{"compound": "Co4 Ge6 Mn1 (001) surface", "space_group": "I-42m", "system": "8.5 Å film", "method": "PET-OMat-S (machine-learned potential)", "surface formation energy [J m-2]": 1.41}
{"compound": "Au1 Sb1 Sr2 (110) surface", "space_group": "Fm-3m", "system": "8.2 Å film", "method": "HISS+SOC", "computed VBM–CBM gap [eV]": 0.33}
{"compound": "Cs3 Cu1 Rb2 Sb2 (11-20) surface", "space_group": "R-3m", "system": "12.5 Å film", "method": "HSE06 hybrid DFT", "conduction band minimum below the vacuum level [eV]": 1.65}
{"compound": "ordered In0.5Ga0.5Bi (110) surface", "space_group": "C2/m", "system": "12.8 Å film", "method": "r2SCAN meta-GGA", "remark": "doubtful: it includes the strain energy of another functional's geometry", "surface formation energy [J m-2]": 0.39}
{"compound": "Sc2 Se1 Si1 (11-20) surface", "space_group": "R-3m", "system": "3.8 Å film", "method": "DFT (PBEsol)", "surface formation energy [J m-2]": 1.23}
{"compound": "Ba2 Ga5 In1 Sr3", "space_group": "P-6m2", "system": "Cd replacing Ga (Cd_Ga) (3-fold site), 1 in 20", "method": "HSE06 hybrid DFT", "remark": "doubtful: it includes the strain energy of another functional's geometry", "substitution energy E_sub [eV]": 0.39}
{"compound": "Pt2 Rh1 Zn1 (100) surface", "space_group": "I4/mmm", "system": "7.7 Å film", "method": "DFT (PBEsol)", "workfunction [eV]": 5.19}
{"compound": "Zr5Ag", "space_group": "P4/mmm", "system": "neutral Zr vacancy (site 1 of 3), 24-atom cell, Ag-rich", "method": "DFT-LDA", "remark": "doubtful: it includes the strain energy of another functional's geometry", "energy of formation [eV]": 2.47}
{"compound": "Cu3AsSe4", "space_group": "I-42m", "system": "Ag substituting for Cu (site 2 of 2), 1 in 12", "method": "r2SCAN+D3(BJ)+SOC", "electronic density of states near the Fermi level (within about 0.4 eV) [states/eV per atom]": 0.346}
{"compound": "Nb4Ru5Zn", "space_group": "P4/mmm", "system": "(110) surface, 8.9 Å film", "method": "r2SCAN meta-GGA", "remark": "doubtful", "electronic density of states near the Fermi level (within about 0.2 eV) [states/eV per atom]": 0.584}
{"compound": "TiMo2SiC4", "space_group": "P3m1", "system": "(11-20) surface, 8.3 Å film", "method": "DFT-LDA", "conduction band minimum below the vacuum level [eV]": 4.42}
{"compound": "Co1 Pd1 Si1", "space_group": "P4/nmm", "system": "neutral Si vacancy (V_Si), 24-atom cell, from the pure elements", "method": "DFT-LDA", "remark": "doubtful: it includes the strain energy of another functional's geometry", "energy of formation [eV]": 4.16}
{"compound": "La2 Y3", "space_group": "R-3m", "method": "PET-OMAD-S (machine-learned potential)", "remark": "without LO-TO splitting", "highest Γ-point phonon frequency [cm^-1]": 113}
{"compound": "Mo2 Ru1 Se4", "space_group": "P-1", "system": "Te replacing Se (Te_Se) (site 4 of 4), 1 in 16", "method": "HSE06 hybrid DFT", "substitution energy E_sub [eV]": 0.62}
{"compound": "Nb3 S4", "space_group": "P63/m", "method": "HSE06 hybrid DFT", "electronic density of states near the Fermi level (within about 0.4 eV) [states/eV per atom]": 0.319}
{"compound": "Ba2Bi2S5", "space_group": "C2/m", "method": "HSE06 hybrid DFT", "computed minimum direct energy gap [eV]": 2.107}
{"compound": "Ba3LaRu2O9", "space_group": "P63/mmc", "system": "Rh substituting for Ru, 1 in 4", "method": "HSE06 hybrid DFT", "remark": "doubtful", "computed electronic gap between occupied and empty levels [eV]": 0.631}
{"compound": "Cd4 Hg1 S4 Se1", "space_group": "P1", "system": "Sb replacing S (Sb_S) (site 4 of 4), 1 in 16", "method": "DFT-LDA", "remark": "doubtful: the moment doesn't fit the electron count, so bands are partly filled on this k-mesh", "total spin moment per cell [μB]": 0.521, "highest spin magnetic moment among all atomic sites [μB]": 0.189}
{"compound": "Cd5 S8 Te2 Zn5", "space_group": "P1", "system": "Sb replacing Cd (Sb_Cd) (site 5 of 5), 1 in 10", "method": "r2SCAN+D3(BJ)", "total spin moment per cell [μB]": 1, "highest spin magnetic moment among all atomic sites [μB]": 0.305}
{"compound": "Cs2 Pd1 Te2", "space_group": "Immm", "method": "DFT (PBEsol)", "harmonic mean of the directional hole effective masses [mₑ]": 0.627}
{"compound": "ScHfRhCo", "space_group": "F-43m", "system": "(110) surface, 4.5 Å film", "method": "DFT (PBEsol)", "electronic density of states near the Fermi level (within about 0.2 eV) [states/eV per atom]": 0.811, "highest spin magnetic moment among all atomic sites [μB]": 0.000}
{"compound": "Ga2 Pt2 Zn1", "space_group": "P-3m1", "method": "MS-PBEl", "electronic density of states near the Fermi level (within about 0.4 eV) [states/eV per atom]": 0.296}
{"compound": "O4 V1 W1 (010) surface", "space_group": "Pmn21", "system": "9.4 Å film", "method": "DFT (PBEsol)", "workfunction [eV]": 5.84}
{"compound": "Cu9 Ga2 Zn1", "space_group": "P4/mmm", "system": "neutral Zn on the Cu site (Zn_Cu) (site 3 of 4), 48-atom cell", "method": "r2SCAN+D3(BJ)-ATM+SOC", "electronic density of states near the Fermi level (within about 0.4 eV) [states/eV per atom]": 0.269}
{"compound": "Ge1 Hf3 Si2 Ti3 (10-10) surface", "space_group": "P-62m", "system": "12.1 Å film", "method": "HSE06 hybrid DFT", "electronic density of states near the Fermi level (within about 0.2 eV) [states/eV per atom]": 0.540}
{"compound": "Mn3 Nb2 Pt1", "space_group": "R-3m", "system": "Au replacing Pt (Au_Pt), 1 in 4", "method": "mBEEF", "remark": "doubtful: it includes the strain energy of another functional's geometry", "substitution energy E_sub [eV]": 1.35}
{"compound": "Fe1 Ir4 Zn1 (110) surface", "space_group": "P4/mmm", "system": "7.6 Å film", "method": "DFT (PBEsol)", "remark": "not the ground state", "surface formation energy [J m-2]": 2.90}
{"compound": "Ru1 Se1 Te1", "space_group": "P21/c", "system": "P replacing Te (P_Te), 1 in 8", "method": "MACE-MPA-0 (machine-learned potential)", "substitution energy E_sub [eV]": 0.17}
{"compound": "Al3 Ru6 Ta1 Ti2", "space_group": "P-3m1", "system": "neutral Ru vacancy (V_Ru) (next to 4 Al and 4 Ti), 36-atom cell", "method": "DFT-LDA", "electronic density of states near the Fermi level (within about 0.4 eV) [states/eV per atom]": 0.609}
{"compound": "Ag1 Ca2 Pd4 Sb3", "space_group": "P-4m2", "system": "In replacing Pd (In_Pd) (site 1 of 3), 25% In", "method": "WC", "electronic density of states near the Fermi level (within about 0.4 eV) [states/eV per atom]": 0.363}
{"compound": "Ag2 Au5 Cu1", "space_group": "C2/m", "system": "neutral native Cu interstitial (Cu_i), 32-atom cell, from the pure elements", "method": "AM05", "remark": "doubtful: it includes the strain energy of another functional's geometry", "energy of formation [eV]": 1.39}
{"compound": "Cu1 Nb1 Se2", "space_group": "P63mc", "method": "PET-OMat-S (machine-learned potential)", "formation enthalpy [eV per atom]": -0.57}